Ta3O6N in Cm / G0W0 with spin-orbit coupling / calculated band gap 3.57 eV
Zr3AlC in Cmcm, (130) surface / DFT-r2SCAN / work function 3.75 eV
CsMnAs in P4/nmm / r2SCAN+rVV10 / density 5.16 g/cm³ / energy above competing phases -134 meV/atom / cohesive energy 3.11 eV/atom
CuCdVO4 in Cmcm / an optimally tuned hybrid with spin-orbit coupling / calculated band gap 2.76 eV
calcium magnesium nitride CaMg2N2 in P-3m1 / r2SCANh / volume 13.0 Å³/atom
bismuth scandium selenide BiSc4Se3 in Pmmm / DFT-PBEsol / density 6.09 g/cm³ / energy above competing phases 72 meV/atom / states at Fermi level 0.57 per eV per atom
Zn2SeS in P-4m2, (112)-oriented surface / DFT-r2SCAN / surface energy 0.47 J/m2
Lu(ClO4)3·3H2O in P-1 / r2SCAN+rVV10 / depth of the self-trapped hole's level 3.00 eV / hole self-trapping energy 1.217 eV